DFT results

Q: What does HSE06 on r2SCAN geometries give for a Ga atom (bonded to 4 O at 1.80 to 1.84 Å) in Ga₂O₃ in the amorphous phase (sample 1, generated by quenching, no defect introduced) (remark: such values missed their lab check; a learned potential made the glass; the sign means little, as η is near 1)?
A: The ⁷¹Ga QCC (C_Q) is -6.2 MHz.